Calculated properties

compound & system & theory & remark & O 1s XPS peak position on a binding-energy scale zeroed at the adsorbate-free surface's vacuum level and calibrated with one measured line [eV] & E_B(O 1s) − E_B(substrate O 1s) [eV] \\
\hline
α-cristobalite SiO2 (101) with silanol number α_OH = 4.9 nm⁻² (single silanols) & surface O atom (bonded to H and Si, and to Hf of the adsorbate; level with the adsorbate-free surface's top heavy atom) beside the adsorbed product of the step O-Hf(NEtMe)3* + MeOH → O-Hf(NEtMe)2(OMe)* + HNEtMe (earlier: Hf(NEtMe)4 binds at O-H and loses NEtMe as HNEtMe), surface coverage 0.61 nm⁻² & HSE06 ΔSCF on r2SCAN+rVV10 geometries & its lab check passed, but had no case like this; the product may have lower forms & 538.87 & 0.92 \\